Calculated properties

DFT (r2SCAN) gives mu-Nb6Fe7 (space group R-3m) a heat of formation of -0.03 eV/atom.
r²SCANh gives K₂NiP₂ (space group Cmcm) a heat of formation of -0.61 eV/atom.
r²SCAN+rVV10 predicts that MnMo₃Sb₄O₄F₃₆ (space group P1) has a heat of formation of -2.45 eV/atom.
DFT (r2SCAN) gives La₄Sc₄BO₁₁ (space group C2/m) a heat of formation of -3.25 eV/atom.
hybrid DFT (HSE06) predicts that Lu₆WO₁₂ (space group R3̄) has a heat of formation of -3.40 eV/atom.
r²SCAN+rVV10 predicts that Au₂GeTe₂Se (space group Cmc2₁) has a heat of formation of 0.03 eV/atom.
HSE06+D3 predicts that Cd3BeSe4 (space group P-43m) has a heat of formation of -0.71 eV/atom.
hybrid DFT (HSE06) gives RaSm2W4O16 (space group C2/c) a heat of formation of -2.65 eV/atom.